DFT results

| Compound | Symmetry | Method | Remark | Result |
|---|---|---|---|---|
| Rh₂NiSb | I4/mmm | HSE06 | without LO-TO splitting | highest phonon wavenumber at q = 0 (without LO–TO splitting) 223 1/cm |
| Cu₂In₂STe₃ | C2 | HISS+SOC | - | effective mass of electrons 0.12 mₑ |
| ZrGaAl | Pmma | LDA | doubtful: it includes the strain energy of another functional's geometry | E_form -0.5 eV/atom |
| SbSCl | P3m1 | HSE06+D3(BJ) | - | theoretical minimum direct band gap 1.771 eV |